First-principles data

[r²SCAN+U] double perovskite Y2CoRuO6: spacing between the uppermost valence band and the next one of like spin = 0.43 eV
[r²SCAN+rVV10] orthorhombic europium(II) iodide [Pnma]: spacing between the uppermost valence band and the next one of like spin = 0.00 eV, separation of the valence-band edges of the two spin channels = 2.44 eV
[r²SCAN+U+rVV10] rhombohedral sodium vanadium bromide (Na2V3Br8) [R-3m]: spacing between the uppermost valence band and the next one of like spin = 0.00 eV
[r²SCAN+U] monoclinic bismuth iron protactinium oxide (BiFePaO5) [C2/c]: spacing between the uppermost valence band and the next one of like spin = 0.48 eV
[r²SCAN+U] monoclinic silver iron fluoride (AgFeF5) [C2/c]: spacing between the uppermost valence band and the next one of like spin = 0.37 eV
[r²SCAN] orthorhombic Sr2HoCu2GaO7 [Ima2]: spacing between the uppermost valence band and the next one of like spin = 0.00 eV
[r²SCAN+U+rVV10] triclinic potassium manganese indium chloride (K2MnInCl6) [P-1]: spacing between the uppermost valence band and the next one of like spin = 0.25 eV
[r²SCAN+U] rhombohedral rubidium potassium uranium chloride (RbK2UCl6) [R3]: spacing between the uppermost valence band and the next one of like spin = 0.00 eV
[r²SCAN+U] Bi2FeF8 [C2/m]: spacing between the uppermost valence band and the next one of like spin = 1.64 eV
[r²SCAN+U] triclinic Li2FeV(PO4)2(OH)2 [P-1]: spacing between the uppermost valence band and the next one of like spin = 0.01 eV
[r²SCAN+U] rhombohedral barium strontium cobalt oxide (Ba2SrCo2O6) [R-3m]: spacing between the uppermost valence band and the next one of like spin = 0.00 eV
[r²SCAN+rVV10] monoclinic rubidium silver mercury chloride (Rb2AgHg2Cl8) [C2/m]: spacing between the uppermost valence band and the next one of like spin = 0.99 eV